Formula	Space group	Case	Theory	Remark	Result
Ag₈CuSb₃	P3m1	-	r2SCAN	doubtful	DOS near EF (about ±0.4 eV) 0.344 states/eV per atom
TiPdNiAl	P-6m2	-	PET-OMat-S (machine-learned potential)	-	shear modulus (VRH average) 50.08 GPa; Young's modulus (Voigt–Reuss–Hill average) 135.0 GPa; single-crystal elastic constant C11 231.5 GPa; single-crystal elastic constant C12 114.2 GPa; single-crystal elastic constant C13 97.48 GPa; single-crystal elastic constant C33 253.6 GPa
cubic PuAl₃	-	under biaxial strain of +4.5% in the (001) plane	r2SCAN+SOC	-	magnetic moment 0.00 μB/atom
Sr₃Al₂O₆	I4/mmm	under biaxial strain of +2.4% in the (100) plane	MS0	-	CBM effective mass 0.57 m_e
Al₂Ga₃N₃As₂	C2	+3% biaxial strain parallel to (001), zero out-of-plane strain	r2SCAN	-	CBM effective mass 0.12 m_e
Sn₄GePb₃	P3m1	-	MACE-MPA-0 (machine-learned potential)	-	mean atomic volume 36.4 Å³ per atom
Fe₂PtPdNi₄	P4/mmm	-	PBEsol	-	magnetic moment 1.17 μB/atom
ordered Mg₀.₅Cd₀.₂₅Zn₀.₂₅S	P3m1	-	MACE-MPA-0 (machine-learned potential)	-	lowest zone-center optical phonon frequency (negative if imaginary) 38.06 cm-1